Calculations on the gas-phase dissociative electron attachment e⁻ + Hhfac → CF3C(O)CHC(CF2)OH⁻ + F (parent molecule: hexafluoroacetylacetone (enol)) with r²SCAN-D4//ωB97X-D3(BJ) (remark: not checked against measurements) yield a reaction threshold energy from thermochemistry at 0 K of 2.05 eV. Calculations on the gas-phase dissociative ionization e⁻ + RuCpCl(CO)2 → RuCpCl(CO)⁺ + CO + 2 e⁻ with r²SCAN-D4//ωB97X-D3(BJ) (remark: not checked against measurements) yield a reaction threshold energy from thermochemistry at 0 K of 9.60 eV.